Relaxed structures from a DFT study of these cases:
- a Si vacancy with added H near the interface of SiO2 on the polar faces of 4H-SiC
- a Si vacancy near the interface of SiO2 on the polar faces of 4H-SiC

They can include metastable forms and reference structures, such as a clean host or a free molecule. Learned potentials proposed many of the starting structures, and made any amorphous part.

A periodic cell (C91H9O63Si119, charge -3), relaxed in r2SCAN:
282
Lattice="11.0972 0 0 -0.4268 11.089 0 -0.8096 0.6209 25.9901" pbc="T T T"
C 4.059 4.618 0.496
C 4.934 1.612 0.62
C 3.169 7.617 0.635
C 7.95 1.035 0.727
C 1.876 2.37 0.746
C 0.963 5.29 0.72
C 6.15 6.852 0.7
C 8.264 9.021 0.691
C 2.309 10.549 0.748
C 10.841 0.101 0.757
C 10.001 3.043 0.774
C 7.023 3.88 0.775
C 9.174 6.057 0.808
C 0.173 8.279 0.795
C 5.297 9.802 0.771
Si 3.621 2.878 1.22
Si 2.747 5.84 1.168
Si 6.585 2.163 1.347
Si 5.729 5.118 1.299
Si 4.872 8.075 1.34
Si 1.886 8.808 1.344
Si 7.023 10.312 1.269
Si 1.45 0.65 1.376
Si 0.595 3.567 1.379
Si 8.726 4.309 1.391
Si -0.235 6.574 1.433
Si 7.845 7.314 1.352
Si 9.972 9.489 1.375
Si 4.027 11.03 1.355
Si 9.622 1.356 1.489
C 3.606 2.883 3.146
C 2.735 5.83 3.115
C 1.452 0.657 3.249
C 6.577 2.14 3.227
C 5.712 5.101 3.189
C 7.86 7.309 3.227
C 4.864 8.062 3.213
C 1.888 8.795 3.225
C 9.982 9.51 3.25
C 7.018 10.302 3.182
C 4.019 11.024 3.229
C 9.585 1.377 3.318
C 0.602 3.597 3.25
C 8.72 4.346 3.256
C -0.238 6.561 3.28
Si 5.291 3.375 3.845
Si 2.324 4.111 3.82
Si 4.431 6.33 3.829
Si 6.575 8.561 3.845
Si 6.153 0.417 3.865
Si 3.168 1.166 3.858
Si 0.193 1.884 3.922
Si 8.281 2.621 3.893
Si 10.429 4.833 3.895
Si 7.421 5.585 3.861
Si 1.479 7.061 3.854
Si 9.565 7.794 3.895
Si 3.589 9.296 3.87
Si 0.599 10.016 3.885
Si 8.708 10.74 3.902
C 6.146 0.405 5.746
C 5.288 3.37 5.733
C 2.32 4.112 5.721
C 7.419 5.586 5.74
C 4.429 6.333 5.72
C 1.47 7.063 5.739
C 6.567 8.555 5.731
C 3.159 1.162 5.751
C 0.178 1.887 5.786
C 8.274 2.619 5.761
C 10.421 4.839 5.763
C 9.561 7.797 5.766
C 3.582 9.294 5.753
C 0.594 10.02 5.768
C 8.7 10.744 5.772
Si 1.455 0.658 6.417
Si 9.556 1.383 6.398
Si 6.56 2.127 6.386
Si 3.588 2.882 6.396
Si 0.616 3.618 6.393
Si 8.704 4.349 6.384
Si 5.704 5.102 6.372
Si 2.737 5.831 6.391
Si -0.24 6.568 6.387
Si 7.84 7.318 6.382
Si 4.859 8.057 6.387
Si 1.88 8.789 6.4
Si 9.983 9.521 6.417
Si 6.991 10.266 6.413
Si 4.012 11.015 6.403
C 6.55 2.12 8.248
C 8.703 4.345 8.241
C 5.695 5.105 8.237
C -0.242 6.574 8.247
C 7.832 7.324 8.239
C 1.446 0.661 8.293
C 9.551 1.38 8.252
C 3.582 2.877 8.281
C 0.615 3.62 8.258
C 2.725 5.828 8.269
C 4.852 8.056 8.26
C 1.869 8.791 8.271
C 9.976 9.525 8.287
C 6.985 10.271 8.284
C 4.002 11.013 8.28
Si 6.962 3.851 8.848
Si 7.844 0.912 8.935
Si 1.878 2.392 8.943
Si 10.01 3.093 8.869
Si 4.002 4.603 8.933
Si 1.02 5.34 8.936
Si 9.13 6.104 8.852
Si 6.132 6.827 8.918
Si 3.147 7.556 8.929
Si 0.161 8.292 8.927
Si 8.257 9.035 8.946
Si 5.279 9.776 8.95
Si 2.3 10.512 8.933
Si -0.7 11.253 8.935
Si 4.853 1.643 8.953
C 10.024 3.075 10.716
C 6.95 3.847 10.681
C 9.121 6.107 10.677
C 7.843 0.92 10.804
C 1.873 2.397 10.838
C 3.998 4.604 10.825
C 1.011 5.334 10.836
C 6.122 6.827 10.783
C 3.137 7.558 10.789
C 0.145 8.287 10.806
C 8.248 9.035 10.82
C 5.269 9.78 10.818
C 2.288 10.515 10.807
C -0.709 11.258 10.819
C 4.846 1.647 10.86
Si 8.701 4.345 11.115
Si 1.433 0.658 11.432
Si 5.738 5.102 11.404
Si -0.312 6.551 11.435
Si 1.858 8.781 11.441
Si 9.95 9.524 11.438
Si 9.534 1.407 11.492
Si 6.581 2.159 11.461
Si 3.572 2.894 11.513
Si 0.568 3.611 11.483
Si 2.731 5.851 11.482
Si 7.816 7.298 11.491
Si 4.859 8.06 11.528
Si 6.968 10.266 11.531
Si 3.999 10.984 11.494
C 8.718 4.282 12.829
C 1.433 0.661 13.285
C 5.781 5.085 13.263
C 7.915 7.158 13.285
C 4.736 8.026 13.307
C 1.811 8.802 13.309
C 9.944 9.536 13.315
C 6.985 10.412 13.303
C 6.571 2.205 13.368
C 0.537 3.61 13.434
C 2.747 5.833 13.381
C -0.307 6.533 13.354
C 3.984 10.981 13.389
C 9.561 1.428 13.475
C 3.548 2.909 13.464
Si 7.618 5.44 13.771
Si 9.461 7.786 13.786
Si 6.161 0.416 13.934
Si 8.316 2.852 13.886
Si 5.321 3.43 13.943
Si 10.153 4.775 13.86
Si 4.565 6.373 13.9
Si 1.404 7.067 13.903
Si 0.556 10.023 13.896
Si 8.597 10.734 13.941
Si 3.143 1.124 13.954
Si 0.184 1.859 14.01
Si 2.225 4.188 14.046
Si 3.566 9.176 13.989
C 8.683 4.386 15.146
H 1.228 7.159 15.364
O 4.772 6.167 15.548
O 6.025 0.579 15.56
O 2.941 0.995 15.591
O 5.49 3.626 15.583
O 9.329 7.911 15.575
O 3.296 8.951 15.631
O 0.608 10.187 15.558
O 8.632 10.489 15.608
O 0.418 1.641 15.682
O 2.015 4.452 15.689
H 10.152 7.791 16.078
Si 1.524 0.516 16.22
H 8.661 4.43 16.232
Si 8.336 9.133 16.417
Si 5.207 4.93 16.49
O 6.858 8.665 16.692
H 10.405 1.679 17.035
Si 6.25 0.926 17.093
Si 2.454 5.133 17.095
O 2.485 6.745 17.109
Si 3.17 8.238 17.083
O 7.463 1.998 17.287
O 3.932 4.582 17.443
O 6.331 5.259 17.618
O 4.914 1.64 17.714
O 4.633 8.177 17.723
O 9.192 9.01 17.807
O 1.261 11.481 17.826
O 10.017 1.494 17.908
O 6.2 10.683 17.894
O 2.134 9.063 18.048
Si 5.925 9.067 18.223
Si 8.655 2.209 18.344
O 1.556 4.581 18.341
O 8.891 3.814 18.522
O 9.142 6.507 18.699
Si 1.612 10.312 18.921
Si 8.621 8.033 18.986
O 7.033 8.183 19.117
Si 4.633 2.275 19.17
Si 5.952 5.101 19.216
O 3.057 2.609 19.37
O 5.505 3.577 19.516
Si 8.808 5.117 19.468
Si 1.939 3.718 19.662
H 4.952 6.058 19.679
O 5.097 9.556 19.693
O 8.221 1.526 19.759
O 0.244 10.063 19.76
O 7.322 5.285 20.075
O 2.715 10.652 20.07
O 5.122 1.17 20.237
O 0.579 3.016 20.211
O 9.298 8.513 20.369
Si 4.316 10.688 20.453
O 9.847 4.892 20.691
O 2.459 4.693 20.891
Si -0.866 9.723 20.865
Si 8.726 1.182 21.242
Si -0.471 3.612 21.299
O 9.305 10.992 21.277
O 9.591 2.47 21.743
O 1.067 6.725 21.788
O 4.706 10.566 22.056
O 7.426 0.957 22.209
Si 1.672 5.267 22.182
O -0.141 9.105 22.192
O 0.446 4.227 22.518
Si 0.213 7.662 22.793
Si 5.663 11.488 22.975
O 9.969 6.822 23.214
O 2.557 5.504 23.52
O 5.173 1.495 23.732
O 8.825 4.462 24.09
O 1.149 7.874 24.106
O 4.156 3.681 24.22
O 9.743 2.027 24.325
O 5.094 5.983 24.314
O 3.937 8.177 24.277
O 6.672 8.245 24.282
O 2.375 10.103 24.328
O 8.716 10.362 24.335
O 6.176 10.664 24.271
O -0.006 11.254 24.328
O 2.617 1.58 24.359
Si 9.586 5.879 24.463
Si 3.701 5.154 24.609
Si 4.096 2.169 24.709
Si 5.321 7.507 24.826
Si 2.446 8.553 24.785
Si 7.308 9.675 24.827
Si 1.495 11.315 24.897
Si 9.625 11.622 24.887
Si 8.777 3.124 25.04
O 7.409 2.158 25.313
O -0.105 5.647 25.281
O 8.538 6.755 25.348
H 0.979 3 25.642
H 6.244 4.488 25.672
H -0.657 8.854 25.69
H 4.461 10.433 25.668

A periodic cell (C91H9O63Si119, charge -3), relaxed in r2SCAN:
282
Lattice="11.0972 0 0 -0.4268 11.089 0 -0.8096 0.6209 25.9901" pbc="T T T"
C 4.062 4.621 0.494
C 4.94 1.614 0.619
C 3.172 7.621 0.637
C 7.953 1.039 0.728
C 1.879 2.374 0.746
C 0.966 5.293 0.72
C 6.153 6.855 0.699
C 8.267 9.026 0.69
C 2.313 10.554 0.747
C 10.845 0.106 0.757
C 10.003 3.047 0.774
C 7.026 3.884 0.776
C 9.176 6.062 0.809
C 0.176 8.283 0.794
C 5.301 9.806 0.77
Si 3.625 2.881 1.219
Si 2.75 5.843 1.168
Si 6.589 2.167 1.349
Si 5.732 5.122 1.3
Si 4.875 8.079 1.341
Si 1.889 8.813 1.345
Si 7.026 10.316 1.27
Si 1.453 0.654 1.377
Si 0.598 3.571 1.38
Si 8.729 4.313 1.393
Si -0.232 6.579 1.433
Si 7.847 7.319 1.352
Si 9.975 9.494 1.375
Si 4.031 11.033 1.355
Si 9.625 1.36 1.49
C 3.609 2.888 3.145
C 2.738 5.835 3.115
C 1.455 0.662 3.25
C 6.579 2.145 3.227
C 5.715 5.106 3.189
C 7.863 7.315 3.227
C 4.867 8.068 3.214
C 1.89 8.801 3.225
C 9.985 9.515 3.25
C 7.021 10.307 3.183
C 4.022 11.029 3.229
C 9.588 1.382 3.319
C 0.604 3.602 3.251
C 8.722 4.351 3.256
C -0.235 6.566 3.28
Si 5.294 3.38 3.845
Si 2.327 4.116 3.82
Si 4.434 6.336 3.83
Si 6.578 8.566 3.846
Si 6.156 0.422 3.866
Si 3.171 1.171 3.859
Si 0.195 1.889 3.923
Si 8.283 2.626 3.894
Si 10.432 4.838 3.896
Si 7.424 5.59 3.861
Si 1.482 7.066 3.855
Si 9.567 7.8 3.895
Si 3.591 9.301 3.871
Si 0.602 10.021 3.886
Si 8.711 10.745 3.903
C 6.148 0.411 5.747
C 5.29 3.376 5.733
C 2.322 4.119 5.721
C 7.421 5.592 5.74
C 4.431 6.339 5.72
C 1.472 7.069 5.738
C 6.569 8.562 5.732
C 3.162 1.167 5.752
C 0.179 1.893 5.787
C 8.276 2.625 5.761
C 10.423 4.846 5.763
C 9.563 7.804 5.766
C 3.584 9.3 5.753
C 0.596 10.027 5.768
C 8.702 10.75 5.773
Si 1.457 0.664 6.418
Si 9.557 1.39 6.4
Si 6.563 2.132 6.388
Si 3.59 2.888 6.397
Si 0.619 3.626 6.394
Si 8.706 4.356 6.383
Si 5.706 5.108 6.372
Si 2.739 5.838 6.392
Si -0.237 6.576 6.387
Si 7.842 7.325 6.383
Si 4.861 8.064 6.388
Si 1.881 8.796 6.403
Si 9.985 9.527 6.42
Si 6.993 10.273 6.415
Si 4.014 11.021 6.405
C 8.705 4.352 8.239
C 5.697 5.111 8.235
C -0.239 6.583 8.245
C 7.834 7.331 8.239
C 1.447 0.668 8.295
C 9.552 1.387 8.256
C 6.552 2.126 8.251
C 3.583 2.884 8.28
C 0.617 3.629 8.259
C 2.726 5.837 8.269
C 4.854 8.064 8.261
C 1.869 8.799 8.273
C 9.977 9.533 8.29
C 6.987 10.278 8.287
C 4.005 11.019 8.283
Si 6.963 3.859 8.848
Si 7.845 0.917 8.94
Si 1.879 2.4 8.943
Si 10.011 3.101 8.869
Si 4.003 4.611 8.932
Si 1.02 5.351 8.938
Si 9.134 6.111 8.85
Si 6.132 6.834 8.917
Si 3.148 7.565 8.932
Si 0.162 8.301 8.933
Si 8.259 9.042 8.949
Si 2.302 10.52 8.936
Si -0.698 11.261 8.938
Si 4.855 1.651 8.953
Si 5.282 9.783 8.954
C 10.026 3.085 10.717
C 6.951 3.854 10.68
C 9.127 6.113 10.67
C 7.845 0.924 10.816
C 1.872 2.407 10.837
C 3.998 4.613 10.82
C 1.01 5.348 10.836
C 6.121 6.833 10.777
C 3.136 7.569 10.791
C 0.144 8.298 10.814
C 8.25 9.041 10.823
C 5.275 9.788 10.826
C 2.29 10.524 10.81
C -0.708 11.267 10.823
C 4.848 1.655 10.859
Si 8.702 4.356 11.115
Si 1.436 0.669 11.434
Si 5.737 5.111 11.401
Si 1.857 8.791 11.449
Si 9.95 9.531 11.449
Si 9.539 1.421 11.488
Si 6.582 2.17 11.46
Si 3.571 2.905 11.508
Si 0.57 3.627 11.481
Si 2.729 5.861 11.481
Si -0.317 6.564 11.452
Si 7.82 7.297 11.483
Si 4.86 8.065 11.529
Si 6.975 10.264 11.544
Si 4.001 10.993 11.494
C 8.719 4.29 12.829
C 1.438 0.675 13.289
C 5.776 5.09 13.258
C 7.913 7.157 13.257
C 4.736 8.036 13.308
C 1.807 8.815 13.317
C 9.94 9.556 13.328
C 6.998 10.418 13.333
C 6.572 2.212 13.367
C 0.538 3.632 13.43
C 2.747 5.846 13.374
C -0.321 6.555 13.361
C 3.99 10.99 13.389
C 9.572 1.452 13.497
C 3.546 2.918 13.457
Si 7.613 5.46 13.759
Si 6.159 0.433 13.94
Si 3.15 1.135 13.949
Si 8.312 2.877 13.891
Si 5.316 3.438 13.935
Si 10.149 4.804 13.863
Si 4.561 6.38 13.895
Si 1.392 7.075 13.915
Si 9.427 7.8 13.878
Si 0.553 10.034 13.907
Si 8.621 10.766 13.89
Si 0.206 1.89 14.007
Si 2.227 4.206 14.04
Si 3.563 9.181 13.99
C 8.677 4.401 15.146
H 1.259 7.147 15.37
O 4.766 6.168 15.545
O 9.286 7.957 15.523
O 6.029 0.594 15.566
O 2.963 1.006 15.591
O 5.467 3.62 15.578
O 3.305 8.965 15.634
O 0.6 10.23 15.564
O 0.456 1.69 15.688
O 2.018 4.461 15.684
O 8.649 10.522 15.711
Si 1.548 0.54 16.224
H 8.656 4.459 16.231
Si 8.404 8.946 16.425
H 8.89 11.249 16.356
Si 5.195 4.928 16.483
O 6.877 8.661 16.717
H 10.411 1.806 16.93
Si 6.156 0.915 17.113
Si 2.446 5.144 17.092
O 2.49 6.753 17.126
Si 3.177 8.244 17.081
O 7.274 2.076 17.382
O 3.923 4.586 17.444
O 9.756 1.366 17.513
O 6.329 5.239 17.606
O 4.782 1.554 17.719
O 4.64 8.178 17.721
O 1.24 11.501 17.836
O 9.185 9.003 17.858
O 6.193 10.685 17.888
O 2.146 9.086 18.038
Si 5.944 9.056 18.22
Si 8.586 2.192 18.29
O 1.543 4.573 18.331
O 8.99 3.751 18.506
O 9.119 6.473 18.716
Si 1.607 10.316 18.919
Si 8.623 8.006 19.015
O 7.033 8.167 19.144
Si 4.577 2.238 19.169
Si 5.944 5.055 19.197
O 3.009 2.579 19.385
O 5.458 3.54 19.472
Si 8.821 5.068 19.453
O 8.317 1.448 19.706
Si 1.912 3.71 19.654
H 4.98 6.032 19.692
O 5.102 9.554 19.691
O 0.234 10.061 19.752
O 7.326 5.161 20.047
O 2.705 10.646 20.075
O 5.112 1.159 20.24
O 0.546 2.999 20.187
O 9.313 8.471 20.401
Si 4.309 10.673 20.454
O 9.838 4.87 20.697
O 2.439 4.673 20.885
Si -0.854 9.693 20.873
Si 8.739 1.145 21.227
Si -0.483 3.589 21.3
O 9.314 10.957 21.298
O 9.576 2.446 21.736
O 1.063 6.7 21.793
O 4.695 10.552 22.058
O 7.416 0.936 22.162
Si 1.664 5.243 22.185
O -0.106 9.095 22.194
O 0.441 4.195 22.516
Si 0.224 7.648 22.799
Si 5.662 11.48 22.96
O 9.972 6.823 23.218
O 2.556 5.475 23.518
O 5.181 1.494 23.72
O 8.826 4.463 24.088
O 1.163 7.856 24.11
O 4.18 3.682 24.224
O 9.741 2.03 24.323
O 5.092 5.989 24.309
O 3.942 8.185 24.278
O 6.675 8.248 24.282
O 2.368 10.101 24.325
O 8.725 10.363 24.336
O 6.189 10.67 24.258
O -0.001 11.267 24.326
O 2.629 1.58 24.356
Si 9.585 5.88 24.466
Si 3.706 5.15 24.609
Si 4.109 2.167 24.707
Si 5.323 7.511 24.826
Si 2.45 8.554 24.787
Si 7.314 9.678 24.825
Si 1.499 11.32 24.896
Si 9.629 11.627 24.888
Si 8.777 3.127 25.041
O 7.409 2.162 25.313
O -0.106 5.647 25.282
O 8.537 6.757 25.349
H 0.982 3.004 25.641
H 6.248 4.492 25.672
H -0.654 8.859 25.69
H 4.465 10.437 25.666

A periodic cell (C91H9O63Si119, charge -3), relaxed in r2SCAN:
282
Lattice="11.0972 0 0 -0.4268 11.089 0 -0.8096 0.6209 25.9901" pbc="T T T"
C 4.058 4.617 0.496
C 4.932 1.61 0.617
C 3.164 7.617 0.632
C 7.946 1.035 0.725
C 1.872 2.37 0.745
C 0.96 5.29 0.719
C 6.146 6.852 0.699
C 8.261 9.022 0.69
C 2.305 10.549 0.746
C 10.838 0.101 0.755
C 9.997 3.043 0.772
C 7.02 3.88 0.775
C 9.171 6.057 0.805
C 0.169 8.279 0.793
C 5.293 9.802 0.769
Si 3.618 2.877 1.219
Si 2.744 5.839 1.166
Si 6.582 2.163 1.346
Si 5.727 5.119 1.3
Si 4.867 8.075 1.338
Si 1.882 8.808 1.342
Si 7.019 10.312 1.268
Si 1.446 0.65 1.375
Si 0.591 3.567 1.378
Si 8.723 4.309 1.39
Si -0.239 6.575 1.431
Si 7.841 7.314 1.351
Si 9.968 9.49 1.374
Si 4.023 11.029 1.353
Si 9.618 1.356 1.487
C 3.602 2.884 3.144
C 2.731 5.832 3.113
C 1.447 0.658 3.248
C 6.572 2.141 3.225
C 0.598 3.598 3.249
C 5.708 5.103 3.189
C 7.857 7.311 3.226
C 4.859 8.064 3.212
C 1.883 8.797 3.223
C 9.978 9.511 3.249
C 7.014 10.304 3.181
C 4.014 11.026 3.228
C 9.581 1.378 3.317
C 8.716 4.347 3.255
C -0.242 6.562 3.278
Si 5.287 3.377 3.844
Si 2.32 4.113 3.819
Si 4.427 6.332 3.828
Si 6.571 8.563 3.843
Si 6.149 0.419 3.864
Si 3.163 1.168 3.857
Si 0.189 1.886 3.921
Si 8.277 2.622 3.892
Si 10.425 4.835 3.895
Si 7.418 5.586 3.86
Si 1.475 7.062 3.853
Si 9.561 7.796 3.894
Si 3.584 9.298 3.869
Si 0.595 10.018 3.884
Si 8.704 10.742 3.901
C 6.141 0.408 5.745
C 5.282 3.373 5.732
C 2.315 4.116 5.721
C 7.415 5.588 5.739
C 4.423 6.336 5.719
C 1.465 7.066 5.738
C 6.562 8.558 5.729
C 3.153 1.165 5.75
C 0.173 1.891 5.786
C 8.269 2.622 5.76
C 10.417 4.842 5.763
C 9.558 7.8 5.766
C 3.576 9.297 5.751
C 0.589 10.024 5.767
C 8.696 10.747 5.771
Si 1.449 0.662 6.418
Si 9.551 1.387 6.398
Si 6.555 2.13 6.385
Si 3.582 2.885 6.395
Si 0.611 3.623 6.395
Si 8.7 4.352 6.383
Si 5.699 5.104 6.37
Si 2.731 5.835 6.391
Si -0.244 6.572 6.388
Si 7.836 7.321 6.38
Si 4.854 8.061 6.384
Si 1.874 8.793 6.401
Si 9.978 9.524 6.418
Si 6.987 10.27 6.412
Si 4.006 11.019 6.401
C 6.544 2.124 8.247
C 8.698 4.348 8.239
C 5.689 5.109 8.234
C -0.245 6.579 8.247
C 7.828 7.328 8.236
C 1.438 0.666 8.294
C 9.546 1.384 8.252
C 3.575 2.882 8.28
C 0.61 3.626 8.261
C 2.719 5.835 8.27
C 4.846 8.062 8.257
C 1.862 8.796 8.272
C 9.97 9.53 8.287
C 6.98 10.277 8.282
C 3.995 11.019 8.278
Si 6.957 3.856 8.845
Si 7.84 0.918 8.935
Si 1.871 2.396 8.945
Si 10.005 3.096 8.872
Si 3.994 4.609 8.929
Si 1.015 5.347 8.943
Si 9.127 6.107 8.85
Si 6.126 6.833 8.91
Si 3.141 7.563 8.929
Si 0.153 8.297 8.933
Si 8.252 9.04 8.947
Si 5.273 9.784 8.943
Si 2.292 10.518 8.934
Si 10.389 11.256 8.941
Si 4.848 1.649 8.95
C 10.021 3.077 10.719
C 6.945 3.853 10.679
C 9.12 6.108 10.671
C 7.837 0.929 10.804
C 1.865 2.402 10.841
C 3.99 4.61 10.822
C 1.008 5.343 10.849
C 6.113 6.834 10.773
C 3.131 7.568 10.794
C 0.134 8.293 10.811
C 8.239 9.039 10.817
C 5.262 9.793 10.809
C 2.278 10.521 10.807
C -0.719 11.26 10.824
C 4.84 1.654 10.857
Si 8.7 4.349 11.114
Si 1.42 0.662 11.438
Si 5.733 5.108 11.383
Si 1.842 8.789 11.444
Si 9.527 1.409 11.504
Si 6.575 2.166 11.46
Si 3.563 2.898 11.507
Si 0.561 3.617 11.489
Si 2.728 5.86 11.485
Si -0.325 6.561 11.454
Si 7.815 7.298 11.482
Si 4.859 8.077 11.505
Si 9.936 9.525 11.46
Si 6.963 10.273 11.527
Si 3.988 10.993 11.488
C 8.716 4.276 12.828
C 5.771 5.093 13.249
C 1.42 0.667 13.291
C 7.904 7.15 13.258
C 4.734 8.064 13.295
C 1.795 8.809 13.312
C 9.925 9.538 13.327
C 6.968 10.422 13.294
C 6.559 2.22 13.371
C 0.532 3.618 13.444
C 2.758 5.846 13.419
C -0.329 6.541 13.357
C 3.969 10.992 13.384
C 9.545 1.426 13.492
C 3.541 2.915 13.461
Si 7.625 5.451 13.751
Si 4.577 6.404 13.794
Si 6.15 0.424 13.927
Si 8.312 2.857 13.893
Si 5.306 3.442 13.924
Si 10.144 4.793 13.865
Si 1.37 7.08 13.921
Si 9.421 7.791 13.901
Si 0.527 10.025 13.911
Si 3.128 1.131 13.954
Si 0.17 1.863 14.019
Si 3.535 9.2 13.976
Si 8.576 10.718 13.975
Si 2.222 4.183 14.052
C 8.669 4.394 15.145
H 1.215 7.16 15.371
O 6.006 0.601 15.55
O 9.261 7.9 15.539
O 2.94 1.022 15.595
O 5.462 3.712 15.569
O 5.139 6.343 15.606
O 3.314 8.967 15.627
O 0.625 10.206 15.565
O 8.54 10.45 15.625
O 0.414 1.655 15.691
O 2.052 4.428 15.703
H 5.636 7.17 15.896
Si 1.524 0.531 16.225
H 8.657 4.451 16.231
Si 8.355 8.991 16.346
Si 5.32 4.944 16.567
O 6.82 8.528 16.657
H 10.417 1.676 17.048
O 2.485 6.764 17.046
Si 6.281 0.892 17.084
Si 2.458 5.158 17.087
Si 3.135 8.267 17.079
O 7.49 1.968 17.281
O 3.979 4.712 17.42
O 4.958 1.626 17.723
O 6.412 5.244 17.704
O 4.612 8.135 17.696
O 9.088 9.025 17.82
O 6.222 10.622 17.839
O 1.27 11.497 17.833
O 10.05 1.514 17.935
O 2.129 9.076 18.062
Si 5.923 9.022 18.196
Si 8.669 2.195 18.354
O 1.602 4.601 18.351
O 8.874 3.801 18.554
O 9.114 6.494 18.731
Si 1.593 10.326 18.931
Si 8.587 8.025 18.979
O 6.986 8.128 19.125
Si 4.658 2.254 19.176
O 3.085 2.618 19.337
Si 5.997 5.084 19.308
O 5.519 3.561 19.531
Si 8.828 5.107 19.501
O 5.057 9.551 19.64
Si 1.968 3.717 19.665
H 4.99 6.044 19.741
O 8.216 1.5 19.758
O 0.221 10.063 19.752
O 2.695 10.655 20.087
O 5.12 1.152 20.25
O 0.613 3.003 20.205
O 7.357 5.243 20.172
O 9.258 8.512 20.371
Si 4.303 10.668 20.447
O 9.9 4.883 20.692
O 2.487 4.681 20.901
Si -0.888 9.707 20.857
Si 8.726 1.171 21.243
Si -0.44 3.591 21.297
O 9.3 10.98 21.294
O 9.605 2.458 21.725
O 1.072 6.703 21.788
O 4.724 10.534 22.042
O 7.424 0.96 22.211
Si 1.685 5.252 22.189
O -0.142 9.084 22.173
O 0.474 4.195 22.523
Si 0.214 7.647 22.784
Si 5.661 11.476 22.967
O 9.971 6.81 23.208
O 2.564 5.498 23.526
O 5.156 1.478 23.715
O 8.822 4.458 24.087
O 1.149 7.871 24.097
O 4.169 3.677 24.22
O 9.735 2.024 24.32
O 5.097 5.982 24.315
O 3.934 8.175 24.275
O 6.67 8.243 24.282
O 2.372 10.103 24.326
O 8.714 10.359 24.334
O 6.173 10.662 24.269
O -0.009 11.253 24.325
O 2.611 1.582 24.358
Si 9.583 5.875 24.462
Si 3.708 5.148 24.614
Si 4.094 2.163 24.705
Si 5.319 7.507 24.826
Si 2.442 8.552 24.781
Si 7.306 9.673 24.826
Si 1.491 11.315 24.895
Si 9.621 11.621 24.885
Si 8.771 3.121 25.037
O 7.4 2.159 25.311
O -0.108 5.646 25.28
O 8.536 6.754 25.345
H 0.976 3 25.64
H 6.242 4.49 25.672
H -0.661 8.854 25.688
H 4.457 10.433 25.666
